[r²SCAN+rVV10] trigonal Sr₉Sb₃N₂ [P3̄m1, No. 164]: shear modulus G = 28.3 GPa, modulus of elasticity = 68.7 GPa, lateral contraction ratio ν = 0.21, density = 4.62 g/cm3, modulus of hydrostatic compression = 40.0 GPa, Ranganathan–Ostoja-Starzewski anisotropy index = 0.18